Formula & Case & Method & Remark & log₁₀ Dq (cm² s⁻¹), q = +2, at 100 °C & log₁₀ Dq (cm² s⁻¹), q = +2, at 200 °C & log₁₀ Dq (cm² s⁻¹), q = +2, at 300 °C & log₁₀ Dq (cm² s⁻¹), q = +2, at 400 °C \\
\hline
low-density a-InGaZnO4 containing one V_O, ρ = 5.53 g cm⁻³ & 168-atom sample no. 6 & DD-PBE0 + transition-state theory with r2SCAN prefactors & a learned potential made the glass; not checked against measurements & -20.2 & -16.4 & -13.8 & -12.0 \\